Calculated properties

tetragonal Mg3CuAu12 [P4/mmm] / DFT-r2SCAN / ε′(633 nm) -11 / imaginary relative permittivity (2nk) at 633 nm 4.7
monoclinic Hg2BrF [Cm] / r²SCAN+rVV10 / formation energy relative to the convex hull 74 meV/atom / E_coh 1.82 eV atom⁻¹ / crystallographic density Dx 7.99 g/cm3 / E_form (SOC) -0.850 eV atom⁻¹
tetragonal CaLaPd5Sn2 [P4/mmm] / DFT-r2SCAN / main component Vzz of the EFG tensor at Ca -0.91 ×10²¹ V/m² / η of the EFG at Ca 0.00 / magnitude of the Ca quadrupole coupling constant 0.899 MHz / highest nuclear quadrupole resonance frequency of calcium 0.193 MHz / main component Vzz of the EFG tensor at La 2.95 ×10²¹ V/m² / η of the EFG at La 0.00
ScPd2Au8 [C2/m] / DFT-r2SCAN / orbital-resolved DOS at EF for Sc 3d (eV⁻¹ per Sc atom) 0.76 / orbital-resolved DOS at EF for Pd 4d (eV⁻¹ per Pd atom) 0.47 / orbital-resolved DOS at EF for Au 5d (eV⁻¹ per Au atom) 0.097